Mo$_{2}$NiP(011) (space group No. 11), spin-unpolarized | DFT-r2SCAN | specific surface energy: 1.7 J m⁻²
Sc$_{4}$TiN$_{5}$ (space group No. 139) | DFT-r2SCAN | magnetic moment: 0.0 μ_B/atom